Computed values

We ran r²SCAN+rVV10 on La₄AsP₂ in Cmcm and found that its mean Bader basin volume (La) is 25.9 Å³, its mean Bader basin volume (As) is 37.8 Å³ and its mean Bader basin volume (P) is 31.9 Å³.
We ran r2SCAN on YCr₂C₂ in Fddd and found that its mean Bader basin volume (Y) is 14.0 Å³, its mean Bader basin volume (Cr) is 10.0 Å³ and its mean Bader basin volume (C) is 13.3 Å³.
When La₂Co₃ in Cmce is calculated with r2SCAN, the mean Bader basin volume (La) is 23.3 Å³ and the mean Bader basin volume (Co) is 17.8 Å³.
When Mg₄AgAu₅ in P4/mmm is calculated with r2SCAN, the mean Bader basin volume (Mg) is 5.6 Å³, the mean Bader basin volume (Ag) is 16.5 Å³ and the mean Bader basin volume (Au) is 27.1 Å³.
We ran r2SCAN on AgPd₅Se₈ in F-43m and found that its mean Bader basin volume (Ag) is 22.8 Å³, its mean Bader basin volume (Pd) is 17.4 Å³ and its mean Bader basin volume (Se) is 24.0 Å³.
We ran r2SCAN on V₄Mn₃Ni in Pmmm and found that its mean Bader basin volume (V) is 11.2 Å³, its mean Bader basin volume (Mn) is 14.6 Å³ and its mean Bader basin volume (Ni) is 15.0 Å³.
We ran r2SCAN on SrNi₅B₂ in Immm and found that its mean Bader basin volume (Sr) is 15.7 Å³, its mean Bader basin volume (Ni) is 12.1 Å³ and its mean Bader basin volume (B) is 8.9 Å³.
We ran r²SCAN+U+rVV10 on ordered MnI₀.₅Br₁.₅ in P-3m1 and found that its mean Bader basin volume (Mn) is 12.5 Å³, its mean Bader basin volume (I) is 43.0 Å³ and its mean Bader basin volume (Br) is 35.0 Å³.